We ran BEEF-vdW on the (111) surface plane of cubic Ti6Sn2O (Fm-3m) (9.5 Å thick layer) and found that its electron work function is 4.38 eV.

When the (100) surface plane of tetragonal ScAsS (P4/nmm) (9.1 Å thick layer) is calculated with PBEsol, the electron work function is 4.96 eV.

When the (010) surface plane of monoclinic AuCoS2 (P2/c) (9.9 Å thick layer) is calculated with r2SCAN, the electron work function is 5.11 eV.

When the (100) surface plane of tetragonal KMnTe2 (I-4m2) (8.5 Å thick layer) is calculated with HSE06 (remark: doubtful), the electron work function is 4.66 eV.

When the (110) surface plane of tetragonal Zr2Ti2CrN5 (I4mm) (8.7 Å thick layer) is calculated with MS-B86bl (remark: not the ground state), the electron work function is 2.32 eV.

When a thin film exposing the (110) face of Sc2RuSn (approximately 9 Å thick, indexed in the ordered unit cell, with Rh on the outermost Ru sites) is calculated with HSE06, the electron work function is 3.83 eV.

We ran PBEsol on the (100) surface plane of tetragonal Pu2Ni2In (P4/mbm) (10.6 Å thick layer) (remark: not the ground state) and found that its electron work function is 3.08 eV.

We ran r2SCAN on the (10-10) surface of Sc3Pt3CuGe2 (P-62m) (11.4 Å film) and found that its electron work function is 3.95 eV.

We ran HSE06 on the (110) surface plane of tetragonal Co2Pt3 (I4/mmm) (5.7 Å thick layer) and found that its electron work function is 5.04 eV.

When the (110) surface plane of tetragonal Zr3Ag5 (P4/mmm) (9.4 Å thick layer) is calculated with PBEsol, the electron work function is 4.22 eV.

When the (11-20) surface of CaNiSi2 (P63/mmc) (7.7 Å film) is calculated with HISS, the electron work function is 4.05 eV.

We ran HSE06 on the (110) surface plane of tetragonal Ag9Cu (P4/m) (9.0 Å thick layer) (remark: doubtful: the cell, or its vacuum, may be too small for this result) and found that its electron work function is 4.11 eV.

When the (110) surface plane of tetragonal Ti3W2Zn (P4/mmm) (6.7 Å thick layer) is calculated with HSEsol, the electron work function is 4.75 eV.

When the (110) surface plane of monoclinic Ti4MoBi (C2/m) (12.9 Å thick layer) is calculated with HSE06, the electron work function is 3.87 eV.

We ran r²SCAN+SOC on the (010) surface plane of monoclinic TaSiC2 (Cm) (4.9 Å thick layer) and found that its electron work function is 4.50 eV.

When the (100) surface plane of tetragonal SrRuPF (P4/nmm) (10.0 Å thick layer) is calculated with HISS, the electron work function is 3.48 eV.